First-principles data

crystal & symmetry & system & theory & remark & ¹⁸⁹Os hyperfine anisotropy (A∥ − A_iso)/2 [MHz] \\
\hline
bixbyite In2O3 & Ia-3 & In-site Os (OsIn), charge +1, spin 1, on the In site with 6 O at a mean 2.18 Å, about Ci symmetry, nucleus: Os with 6 O at 1.99 to 2.05 Å, part of the defect and with the most spin & HSE & transition-metal guests' couplings missed their lab check; the orbital term is left out, and may be large; the isotropic part lacks core polarization; in a test radical the isotropic part was over 25% off the all-electron value & 40.2 \\